Pb₃GeSe₄ in Pm, no. 6
functional: HISS+SOC
remark: doubtful: it includes the strain energy of another functional's geometry
energy of mixing ΔE_mix (reference states: GeSe and PbSe, both in space group R3̄m): 19.30 meV/atom